Computed values

Q: What does HSE06 give for Cs4CI3 (space group R-3m, No. 166)?
A: The frequency of the most intense Raman mode above 50 cm⁻¹ calculated with HSE06 is 132 cm-1, the HSE06 differential Raman cross section per unit volume of the most intense peak above 50 cm⁻¹ is 81.7 10⁻⁹ per cm and steradian, the total Raman dS/dΩ (HSE06, non-LO modes with ω > 50 cm⁻¹) is 171.7 10⁻⁹ per cm and steradian, the strongest-peak-to-total Raman area ratio A_peak/A_total (HSE06) is 48 % and the HSE06 maximum zone-center phonon frequency without the non-analytical term correction is 1887 cm-1.